First-principles data

HSE06 gives MnPt2Se6 (space group C2/m) (temperature: 300) (remark: without scattering by electrons or spins, k-mesh untested) a lattice thermal conductivity in its best direction at 300 K by the Boltzmann equation in HSE06 of 6.51 W/(m K), a mean lattice thermal conductivity with one isotope of each element at 300 K by the Boltzmann equation in HSE06 of 3.54 W/(m K), a lattice thermal conductivity along a at 300 K by the Boltzmann equation in HSE06 of 2.88 W/(m K), a lattice thermal conductivity along b at 300 K by the Boltzmann equation in HSE06 of 6.51 W/(m K) and a lattice thermal conductivity along c at 300 K by the Boltzmann equation in HSE06 of 1.06 W/(m K).
r2SCAN+rVV10 predicts that the rubidium thallium titanium oxide RbTlTiO3 (space group Pnma) has a formation energy of -2.3 eV/atom.
r2SCAN+rVV10 predicts that Y4TeS2 (space group R-3m) has a volume of 25 Å³/atom.
r2SCAN predicts that the barium gadolinium cobalt oxide BaGdCo2O5 (space group P4/mmm) has a volume of 13 Å³/atom.
r2SCAN predicts that Tl2Nb3Se6 (space group R32) has a spin polarisation of the current, negative for the minority spin of 0.00 %, a lowest plasma frequency of any direction of 0.34 eV, a highest plasma frequency of any direction of 2.27 eV, a resistivity times mean free path of 45.6 10⁻¹⁶ Ω m², a resistivity times mean free path, along the best axis of 30.8 10⁻¹⁶ Ω m² and a root-mean-square Fermi velocity of 3.15 10⁵ m/s.
r2SCAN gives the (011) surface of Hg8Pb3 (space group P-1) (remark: perhaps lowered by a distortion) a surface energy of 0.3 J/m2.
r2SCAN gives LuLiTeS (space group R3m) a volume of 23 Å³/atom.
r2SCAN0 predicts that CdAl2O4 (space group R-3) has a volume of 13 Å³/atom.
r2SCAN predicts that Ti3GeO8 (space group Cmmm) has an electronic permittivity of 6.24, a lowest optical vibration at Γ of -107 cm⁻¹ and a highest vibration at Γ, with the longitudinal shift of 817 cm⁻¹.
HSE06 gives In2Te2S (space group R3m) a calculated least direct gap of 1.35 eV.
DD-r2SCANH with spin-orbit coupling predicts that YBiAs2O8 (space group I-4m2) has an excess of the least direct gap over the band gap by DD-r2SCANH of 0.07 eV.
r2SCAN predicts that the aluminum sulfide AlS (space group R3m) has a strongest Raman line above 50 cm⁻¹ of 201 cm⁻¹, a scattering efficiency of the strongest Raman line above 50 cm⁻¹ of 1217.9 10⁻⁹ per cm and steradian, a scattering efficiency of all the Raman lines above 50 cm⁻¹, longitudinal ones aside of 1551.1 10⁻⁹ per cm and steradian, a share of the strongest Raman line in the spectrum's area of 79 % and a highest vibration at Γ, without the longitudinal shift of 500 cm⁻¹.
PBEsol, from the optical spectrum predicts that A15 V3Ge (space group Pm-3n) (wavelength: 633, thickness: 10) has a plasma energy of the free electrons of 3.47 eV.
r2SCAN gives the (311) Al8SbP7 surface (space group F-43m) a surface energy of 1.2 J/m2.
r2SCAN gives a (112) slab of uranium iridium germanide UIr2Ge2 (space group P4/nmm) a surface energy of 1.4 J/m2.
r2SCAN+U, with HSE06's ε∞ gives Fe2P2O7 (space group P-1) a highest vibration at Γ, with the longitudinal shift of 1220 cm⁻¹ and a polar coupling factor 1/ε∞ − 1/ε0 of 0.231.
PBEsol predicts that ScTi3N4 (space group Pm-3m) has a resistivity at 300 K of 16 μΩ cm.
r2SCAN+U predicts that Ca2Ni3O8 (space group C2/m) has a lattice thermal conductivity along a at 300 K by the Boltzmann equation in r2SCAN+U of 15.19 W/(m K), a lattice thermal conductivity along b at 300 K by the Boltzmann equation in r2SCAN+U of 21.10 W/(m K), a lattice thermal conductivity along c at 300 K by the Boltzmann equation in r2SCAN+U of 23.46 W/(m K), a lattice thermal conductivity in its best direction at 300 K by the Boltzmann equation in r2SCAN+U of 23.61 W/(m K), a free path beyond which half of the heat is carried at 300 K by the Boltzmann equation in r2SCAN+U of 72.4 nm and a mean lattice thermal conductivity with one isotope of each element at 300 K by the Boltzmann equation in r2SCAN+U of 20.24 W/(m K).
PBEsol gives the (100) surface of SrCaTl (space group Pnma) a surface energy of 0.6 J/m2.
r2SCAN predicts that the (114) surface of VCo4Ga3 (space group I4/mmm) has a surface energy of 2.0 J/m2.
Boltzmann equation in r2SCAN predicts that the yttrium platinum selenide Y2PtSe (space group P63/mmc) (temperature: 300) (remark: without scattering by electrons; metallic, and in good metals electrons carry most of the heat; the lattice part leaves out scattering by electrons, so may be too high) has a mean lattice thermal conductivity at 300 K by the Boltzmann equation in r2SCAN of 3.94 W/(m K), a lattice thermal conductivity in its worst direction at 300 K by the Boltzmann equation in r2SCAN of 3.80 W/(m K) and a ratio of the best direction's lattice thermal conductivity to the worst's at 300 K by the Boltzmann equation in r2SCAN of 1.11.
r2SCAN+rVV10 predicts that a (310) slab of palladium lead antimonide Pd3Pb2Sb (space group Cmc21) has a surface energy of 0.9 J/m2.
r2SCAN+rVV10 predicts that the cesium platinum fluoride Cs2PtF6 (space group P-3m1) has a density of 5.91 g/cm³, an energy above competing phases of -74 meV/atom and a cohesive energy of 3.89 eV/atom.
r2SCAN predicts that the barium tantalum niobium oxide Ba2TaNb4O9 (space group P4/mmm) has a density of 7.54 g/cm³, an energy above competing phases of -8 meV/atom, a cohesive energy of 6.80 eV/atom and a states at Fermi level of 0.14 per eV per atom.